Computed values

At the DFT (PBEsol) level, WVHf (space group P3m1, trigonal) shows a wavenumber of the lowest-lying optical phonon at the Brillouin zone centre (negative if imaginary) of 112.6 cm⁻¹, a 300 K lattice-scattering resistivity in the basal plane of 41.90 uOhm cm, a phonon contribution to the c-axis resistivity at room temperature of 26.30 uOhm cm, a dimensionless electron–phonon coupling λel-ph of 0.887 and an electron MFP at room temperature of 3.028 nm.

At the DFT (PBEsol) level, ZnAg2GeS2Te2 (space group Fmm2, orthorhombic) shows a wavenumber of the lowest-lying optical phonon at the Brillouin zone centre (negative if imaginary) of 24.06 cm⁻¹.

According to GAM, TaAlPb2O6 (space group Fm-3m, cubic) (under 1.5 GPa) has a wavenumber of the lowest-lying optical phonon at the Brillouin zone centre (negative if imaginary) of 29.02 cm⁻¹.

According to PET-OMAD-S (machine-learned potential), Nb2B (space group R-3m, rhombohedral) has a wavenumber of the lowest-lying optical phonon at the Brillouin zone centre (negative if imaginary) of -70.16 cm⁻¹.